At the PBEsol level, GaB4N4P (R3m) shows a lowest q = 0 optical phonon frequency ν_opt (minus sign if imaginary) of 132.4 1/cm. At the PBEsol level, MgCdZn2O4 (P-42m) shows an atomic volume of 12.8 Å3/atom.